DFT results

## ScTi2PtN in I4/mcm
r²SCAN+SOC results
D(E) averaged from about 0.2 eV below to about 0.2 eV above EF: 0.360 states/eV per atom

## Zr2AuAg (100) in I4/mmm, 6.3 Å film
r2SCAN results
remark: doubtful
D(E) averaged from about 0.2 eV below to about 0.2 eV above EF: 1.147 states/eV per atom

## SrMg2Pt (11-20) in R3m, 13.8 Å film
HISS results
remark: doubtful
D(E) averaged from about 0.2 eV below to about 0.2 eV above EF: 0.456 states/eV per atom

## ScCo2BSi in I4mm, (100) surface, 5.4 Å film
vdW-DF2 results
D(E) averaged from about 0.2 eV below to about 0.2 eV above EF: 0.726 states/eV per atom

## ScZr4N5, slab model of the (110) surface, about 10 Å thick ({210} on the underlying cubic axes), with O for the outermost N
HSE06 results
D(E) averaged from about 0.2 eV below to about 0.2 eV above EF: 0.339 states/eV per atom

## MgSc2Ir (110) in P4/mmm, 13.2 Å film
TM results
D(E) averaged from about 0.2 eV below to about 0.2 eV above EF: 0.648 states/eV per atom

## PtAg5 (110) in P4/mmm, 8.0 Å film
r2SCAN results
D(E) averaged from about 0.2 eV below to about 0.2 eV above EF: 0.343 states/eV per atom

## LuAg4 in I4/m
PBEsol results
D(E) averaged from about 0.2 eV below to about 0.2 eV above EF: 0.309 states/eV per atom

## NbVS5 in P21/m, two-dimensional (2D) nanosheet, 1 layer
rVV10 results
D(E) averaged from about 0.2 eV below to about 0.2 eV above EF: 0.416 states/eV per atom

## La3Pd2CuAl3 (10-10) in P-62m, 6.3 Å film
HSE06 results
D(E) averaged from about 0.2 eV below to about 0.2 eV above EF: 0.517 states/eV per atom

## CuClI in P-1
r²SCAN+D4+SOC results
D(E) averaged from about 0.2 eV below to about 0.2 eV above EF: 0.571 states/eV per atom

## ScCl in R-3m
r²SCAN+rVV10 results
D(E) averaged from about 0.2 eV below to about 0.2 eV above EF: 1.610 states/eV per atom
average vF: 1.125 10⁵ m/s

## CoNiCu2 in R3m
HSE06 results
D(E) averaged from about 0.2 eV below to about 0.2 eV above EF: 0.325 states/eV per atom
spin polarization near EF: -31.96 %
maximum spin magnetic moment on a single atom: 2.129 μ_B

## YPd2Ga, slab model of the (100) surface, about 7 Å thick
BEEF-vdW results
D(E) averaged from about 0.2 eV below to about 0.2 eV above EF: 0.635 states/eV per atom

## Ru2CuAl3 (100) in P4/nmm, 6.3 Å film
v2-sregTM results
D(E) averaged from about 0.2 eV below to about 0.2 eV above EF: 0.487 states/eV per atom

## Y6C2NTe3 in C2/m, (010) surface, 5.6 Å film
LDA results
D(E) averaged from about 0.2 eV below to about 0.2 eV above EF: 0.594 states/eV per atom

## CdSnSeTe in R3m, two-dimensional (2D) nanosheet, 4 layers
vdW-DF-C09 results
D(E) averaged from about 0.2 eV below to about 0.2 eV above EF: 0.120 states/eV per atom

## Nb6CN2, slab model of the (10-10) surface, about 9 Å thick (on the ordered crystal's own axes), with Ti for the outermost Nb
r2SCAN results
D(E) averaged from about 0.2 eV below to about 0.2 eV above EF: 0.447 states/eV per atom

## InSnSe3 in P-1
optPBE-vdW results
D(E) averaged from about 0.2 eV below to about 0.2 eV above EF: 0.263 states/eV per atom

## HfNb2Si2 (100) in P4/mbm, 13.6 Å film
WC results
D(E) averaged from about 0.2 eV below to about 0.2 eV above EF: 0.642 states/eV per atom

## BaMgSnAs2 in Cmc21
PBEsol results
D(E) averaged from about 0.2 eV below to about 0.2 eV above EF: 0.096 states/eV per atom
Voigt–Reuss–Hill shear modulus: 22.65 GPa
Young's modulus (Voigt–Reuss–Hill average): 56.99 GPa
VRH Poisson's ratio: 0.258
polycrystalline longitudinal sound velocity: 3.650 km s⁻¹
S-wave velocity of the polycrystalline material: 2.085 km s⁻¹

## HfCuZn in P-62m, (10-10) surface, 17.5 Å film
PBEsol results
D(E) averaged from about 0.2 eV below to about 0.2 eV above EF: 0.761 states/eV per atom

## TiCoAl (001) in Cmcm, 8.0 Å film
r2SCAN results
D(E) averaged from about 0.2 eV below to about 0.2 eV above EF: 0.750 states/eV per atom

## AuAg2SiSe4 (100) in I-42m, 5.8 Å film
HSE06 results
D(E) averaged from about 0.2 eV below to about 0.2 eV above EF: 0.579 states/eV per atom

## full-Heusler HfNi2Sn in Fm-3m, (110) surface, 4.4 Å film
HSE06 results
D(E) averaged from about 0.2 eV below to about 0.2 eV above EF: 0.522 states/eV per atom

## TiAu2Al, slab model of the (110) surface, about 9 Å thick
LDA results
D(E) averaged from about 0.2 eV below to about 0.2 eV above EF: 0.824 states/eV per atom
spin polarization near EF: 7.27 %
maximum spin magnetic moment on a single atom: 0.717 μ_B

## Sc2BiSe (10-10) in R-3m, 4.6 Å film
PBEsol results
D(E) averaged from about 0.2 eV below to about 0.2 eV above EF: 0.545 states/eV per atom

## CoMnS3 (010) in P21/m, 8.2 Å film
LDA results
remark: doubtful
D(E) averaged from about 0.2 eV below to about 0.2 eV above EF: 0.717 states/eV per atom
spin polarization near EF: -17.21 %
maximum spin magnetic moment on a single atom: 1.929 μ_B

## Co2Ni (110) in I4/mmm, 8.6 Å film
AM05 results
D(E) averaged from about 0.2 eV below to about 0.2 eV above EF: 1.323 states/eV per atom
spin polarization near EF: -72.58 %
maximum spin magnetic moment on a single atom: 1.835 μ_B

## B2 ScZn in Pm-3m
LDA results
D(E) averaged from about 0.2 eV below to about 0.2 eV above EF: 1.001 states/eV per atom
average vF: 3.251 10⁵ m/s

## BaSr4Zn in P4/mmm, (101) surface, 11.6 Å film
r²SCAN+SOC results
D(E) averaged from about 0.2 eV below to about 0.2 eV above EF: 1.324 states/eV per atom

## Zr3O2 in R-3c, (10-11) surface, 11.5 Å film
MS-PBEl results
D(E) averaged from about 0.2 eV below to about 0.2 eV above EF: 0.495 states/eV per atom